Crystal & Space group & Method & Result \\
\hline
tetragonal Rb$_{2}$Cd$_{2}$InCl$_{7}$ & I4/mmm, tetragonal & r2SCAN+rVV10 shifted to the HSE06 gap & refractive index at long wavelengths 1.80; electronic permittivity 3.25; refractive index at 589 nm 1.84; birefringence at long wavelengths 0.002; birefringence at 589 nm 0.002; Abbe number 27 \\
triclinic C$_{11}$H$_{11}$CdN$_{3}$O$_{8}$ & P$\bar{1}$, triclinic & r2SCAN+rVV10 & mean Bader basin volume (Cd) 15.0 Å³; mean Bader basin volume (C) 9.3 Å³; mean Bader basin volume (O) 16.2 Å³; mean Bader basin volume (N) 11.4 Å³; mean Bader basin volume (H) 4.1 Å³ \\
orthorhombic Y$_{7}$Au$_{2}$Se$_{2}$ & Imm2, orthorhombic & r²SCAN & resistivity times mean free path along worst axis 97.8 ×10⁻¹⁶ Ω m²; spin polarisation of current 16 % \\
monoclinic RbHgF$_{2}$ & Pm, monoclinic & r²SCAN & mean Bader charge (Rb) 0.90 e; mean Bader charge (Hg) 0.65 e; mean Bader charge (F) -0.78 e \\